MgCd2Zn2O5 [#5]
functional: optB88-vdW
remark: doubtful: it includes the strain energy of another functional's geometry
energy relative to the ordered I-4m2 structure: -1.761 meV atom⁻¹

PbIn2SnO6 [#148]
functional: TM
m_e*: 0.29 m0